formula, space group, system, theory, remark, result
PbCdHgSeTe₂, Cm, -, r²SCAN, -, hole conductivity effective mass (directional harmonic mean) 0.614 m_0
In2GaAs3, I-4m2, "(100) surface, 4.2 Å film", PBEsol+D3, doubtful: it includes the strain energy of another functional's geometry, surface energy per unit area 0.65 J m-2